{"compound": "SnGe2", "space_group": "C2/m", "system": "(001) surface, 8.2 Å film, hydrogen-capped", "method": "rMS-RPBEl", "remark": "doubtful: it includes the strain energy of another functional's geometry", "surface energy referenced to the bulk and molecular H2 [J/m2]": 0.316}